hybrid DFT (HSE06) predicts that hexagonal CsY2TlSe4 (P-6m2) has a calculated band gap of 2.34 eV. vdW-DF3-opt1 predicts that cubic Si3Sn (Pm-3m) has a volume of 18.5 Å³/atom. hybrid DFT (HSE06) predicts that Sr2SiO4 (Fddd) has a calculated band gap of 5.67 eV. TM gives In6Sb3Te2Se (C2/m) a density of states within about 0.4 eV of the Fermi level of 0.343 states/eV per atom. r²SCAN+SOC gives monoclinic Cd2GaAl (C2/m) a density of states within about 0.2 eV of the Fermi level of 0.322 states/eV per atom and a mean Fermi velocity of 13.26 10⁵ m/s. MS0 gives ZrCu2Ga (P63/mmc) a density of states within about 0.2 eV of the Fermi level of 0.415 states/eV per atom. hybrid DFT (HSE06) predicts that monoclinic SnSi4Ge2C3 (Cm) has a volume of 15.0 Å³/atom. optB88-vdW gives L10 titanium monoaluminide (remark: without LO-TO splitting) a highest zone-center phonon of 300 cm-1. PET-OMAD-S (machine-learned potential) gives ScPtBi (F-43m) a volume of 22.3 Å³/atom. DFT (r2SCAN) gives monoclinic Ag2B2SeTe3 (C2) a lattice constant a of 11.39 Å, a lattice constant b of 6.153 Å, a lattice constant c of 5.954 Å, a density of 6.343 g/cm³, a mean distance to the nearest neighbour of 2.320 Å and a β of the conventional cell of 118.7 °. HSE12+SOC gives TiPtGe (P-62m) a density of states within about 0.2 eV of the Fermi level of 0.306 states/eV per atom. MACE-MPA-0 (machine-learned potential) predicts that Mg4Bi2O (I4/mmm) has a bulk modulus of 42 GPa.